Simulation summary

A (10-10)-oriented surface of trigonal IrCo$_3$Ni$_2$ (P-3m1) (film 6.6 angstroms in thickness) was studied in DFT (PBEsol), where its D(E) averaged from about 0.2 eV below to about 0.2 eV above E$_F$ equals 1.513 states/eV per atom, its near-E$_F$ spin polarization equals -54.26 % and its maximum site-projected spin moment equals 1.876 Bohr magnetons.
A (110)-oriented surface of CsCl-type HfRu (film 11.3 angstroms in thickness) was studied in DFT (PBEsol), where its D(E) averaged from about 0.2 eV below to about 0.2 eV above E$_F$ equals 0.590 states/eV per atom.